Calculated properties

LiIrF6 (R-3), (10-14) surface | r²SCAN | surface energy: 0.21 J/m2
orthorhombic MgSn₂As₂ (021) (Cmc2₁) | r2SCAN+rVV10 (remark: may be polar) | surface energy: 0.56 J/m2
rhombohedral Y₆IrO₁₂ (R3̄) | Boltzmann equation in r2SCAN (remark: without scattering by spins) | ratio of the best direction's lattice thermal conductivity to the worst's at 300 K by the Boltzmann equation in r2SCAN: 1.26 | lattice thermal conductivity in its worst direction at 300 K by the Boltzmann equation in r2SCAN: 5.03 W/(m K) | mean lattice thermal conductivity in r2SCAN at 300 K: 5.47 W/(m K)
monoclinic Ti₂Mo₂C₃ (201) (C2/m) | PBEsol | work function: 3.98 eV
tetragonal Hg₂SnSiAs₄ (I4̄) | r2SCAN+rVV10 | formation energy: -0.04 eV/atom
orthorhombic YPd₂Sn (Pna2₁) | r²SCAN | net magnetic moment: 0.00 μB/atom
hexagonal HfMn₆GaSn₅ (P6̄m2) | r²SCAN | volume: 18.0 Å³/atom
orthorhombic SrMg₂Pd (Cmcm) | phonons alone in r2SCAN, at 300 K | mean free path of electrons at 300 K in r2SCAN, with any correction for spin-orbit coupling: 11.1 nm | phonon-limited resistivity at 300 K in r2SCAN, with any correction for spin-orbit coupling: 16.76 μΩ cm
monoclinic RbBiSiS₄ (P2₁/c) | r2SCAN+rVV10 | binding energy of the indirect exciton with the ions' screening: 0.1091 eV | binding energy of the lowest exciton with the ions' screening: 0.1091 eV | radius of the lowest exciton with the ions' screening: 5.7 Å | phonon energy under which nine tenths of the ions' screening lies: 65 meV | share by which the ions weaken the binding of the lowest exciton, be it direct or indirect: 56 %
hexagonal ErCdGa (213̄1) (P6̄2m) | r²SCAN | surface energy: 1.30 J/m2
K2SiAs2 (Ibam), temperature: 100 | r²SCAN | lattice thermal conductivity along c at 100 K by the Boltzmann equation in r2SCAN: 8.10 W/(m K)
tetragonal RhPb₂ (I4/mcm) | the Boltzmann equation for a metal (on r2SCAN's electron-phonon coupling, with PBEsol's spin-orbit correction) | mean free path of electrons at 300 K in r2SCAN, with any correction for spin-orbit coupling: 4.0 nm | phonon-limited resistivity at 300 K in r2SCAN, with any correction for spin-orbit coupling: 57.81 μΩ cm | resistivity at 300 K of a square wire 8 nm wide in r2SCAN, with any correction for spin-orbit coupling: 71.9 μΩ cm | Drude lifetime of the electrons at 300 K in r2SCAN, with any correction for spin-orbit coupling: 6.2 fs | ratio of the highest to the lowest resistivity by direction: 1.43 | phonon-limited resistivity at 300 K along the best direction: 52.00 μΩ cm
alpha-CsSb (P212121) | Boltzmann equation in r2SCAN | mean width of the phonons, as a share of their frequency, at 300 K by the Boltzmann equation in r2SCAN: 4.56 %
monoclinic Hg₂Ge₂AsP₃ (C2) | BSE on r2SCAN | linear dichroism of the P K edge: 0.13 Mb | depth of the P K edge's first peak under the conduction band by the Bethe-Salpeter equation: -1.2 eV
orthorhombic BaPdS₂ (Cmcm) | HSE06+D3 | formation energy: -1.47 eV/atom
monoclinic Mg₆Se₅S (C2/m) | AMSET without the carriers' screening of phonons (r2SCAN's bands fitted to HSE06's, with spin-orbit coupling) | mobility of electrons at 900 K by AMSET: 16 cm²/(V s) | peak power factor with electrons at 900 K by AMSET: 10.0 μW/(cm K²) | Seebeck coefficient with 10¹⁹ electrons per cm³ at 900 K by AMSET: -376 μV/K | peak figure of merit with electrons at 900 K for an assumed lattice: 0.56 | mobility of electrons at 900 K by AMSET along the second-best axis: 16 cm²/(V s) | rate at which polar phonons scatter electrons in the pure crystal at 900 K: 346.0 per ps
orthorhombic Pt₃Pb₂Te₂ (Pmmn) | r2SCAN, from the optical spectrum | plasma energy of the free electrons: 3.01 eV
monoclinic MgInF₅ (C2/c) | r²SCAN | lattice thermal conductivity along a at 300 K by the Boltzmann equation in r2SCAN: 4.06 W/(m K) | lattice thermal conductivity along b at 300 K by the Boltzmann equation in r2SCAN: 2.36 W/(m K) | lattice thermal conductivity along c at 300 K by the Boltzmann equation in r2SCAN: 2.63 W/(m K) | free path beyond which half of the heat is carried at 300 K by the Boltzmann equation in r2SCAN: 8.9 nm | mean lattice thermal conductivity with one isotope of each element at 300 K by the Boltzmann equation in r2SCAN: 3.13 W/(m K) | share of the heat-carrying phonons' scattering that is by four-phonon collisions at 300 K by the Boltzmann equation in r2SCAN: 20.2 %
ScIrGe (Pnma) | r²SCAN | plasma energy in r2SCAN: 1.79 eV | resistivity at 300 K of a square wire 8 nm wide in r2SCAN: 108.6 μΩ cm | phonon-limited resistivity at 77 K by Ziman's formula in r2SCAN: 15.60 μΩ cm | Drude lifetime of the electrons at 300 K in r2SCAN: 15.6 fs | rise of the phonon-limited resistivity with temperature at 300 K: 0.363 % per K | ratio of the highest to the lowest resistivity by direction in r2SCAN: 2.51
hexagonal PrAuCd (P6̄2m) | r²SCAN | volume: 24.5 Å³/atom
monoclinic BaBS₃ (P2₁/c) | r2SCAN+rVV10 | shear modulus: 8 GPa | Young's modulus: 22 GPa
monoclinic Tm(SeO₃)F (P2₁/c) | PBEsol | energy to lift an f electron into the empty bands, in the Hubbard-I limit: 7.3 eV
monoclinic ZnBeSi₂N₄ (Pc), temperature: 300, grain: 50, mass of: Zn, mass: 28.0 | Boltzmann equation in r2SCAN, with Zn's mass set to 28 | share of the lattice thermal conductivity that is tunnelling between modes at 300 K by the Boltzmann equation in r2SCAN, with one element's mass changed: 0.37 % | share of the heat-carrying phonons' scattering that is by four-phonon collisions at 300 K by the Boltzmann equation in r2SCAN, with one element's mass changed: 1.9 % | free path beyond which half of the heat is carried at 300 K by the Boltzmann equation in r2SCAN, with one element's mass changed: 189.5 nm | lattice thermal conductivity along a at 300 K by the Boltzmann equation in r2SCAN, with one element's mass changed: 49.67 W/(m K) | lattice thermal conductivity along b at 300 K by the Boltzmann equation in r2SCAN, with one element's mass changed: 53.26 W/(m K) | lattice thermal conductivity along c at 300 K by the Boltzmann equation in r2SCAN, with one element's mass changed: 63.32 W/(m K)
rhombohedral Bi₃Te₄ (R3̄m) | vdW-DF-cx | net magnetic moment: 0.00 μB/atom
tetragonal Mg₃MnO₄ (I4/mmm) | r2SCAN+U | largest atomic moment: 4.16 μB | magnetisation: 0.00 T | lead of parallel spins over the best other order: -48 meV per magnetic atom
perovskite ScVO₃ | r2SCAN+DMFT at 600 K with no U on the anions (remark: as a metal, which may be false) | weight of the conductivity under 0.5 eV by DMFT, as a share of the bands': 4 % | daylight transmittance of a metal's 10 nm film by DMFT: 85 % | solar absorptance of a metal's flat surface by DMFT: 83 % | absorption coefficient at 633 nm by DMFT: 4.5 per μm | reflectance at 633 nm by DMFT: 16 % | gap of the paramagnet in DMFT's optics: 0.0 eV
trigonal YSc₂N₃ (P3̄m1) | r2SCANh | volume: 12.4 Å³/atom
monoclinic Ca₂BiMnO₆ (P2₁/c), temperature: 300 | HSE06 | share of the heat-carrying phonons' scattering that is by four-phonon collisions at 300 K by the Boltzmann equation in HSE06: 8.5 % | free path beyond which half of the heat is carried at 300 K by the Boltzmann equation in HSE06: 23.7 nm
cubic Mg₃Pd₄Bi (Im3̄m) | r²SCAN (remark: with spin-orbit coupling) | energy above competing phases: 66 meV/atom
GeAs3Se6 (R3) | rev-vdW-DF2 | formation energy: -0.05 eV/atom
hexagonal TiVSnC (P6₃mc) | PBEsol | logarithmic mean energy of the phonons that couple: 28.2 meV | London penetration depth without defects: 55 nm | coherence length without defects: 503 nm | spread of the superconducting gap over the Fermi surface: 76 % | product of λ and the phonons' mean square energy: 612 meV²
rhombohedral La₂CF (R3̄m) | r²SCAN | bulk modulus: 81 GPa